Crystal; Symmetry; Theory; Result
Sc4Rh2PdSn; R-3m; r2SCAN; V/N 18.4 A^3/atom
Li5BSe4; No. 59; r2SCAN + spin-orbit coupling; "spin splitting of the valence band 0.00 meV; spin-splitting parameter α of the valence band 0.00 eV Å; conduction-band spin splitting 0.00 meV; conduction-band spin-splitting coefficient α 0.00 eV Å"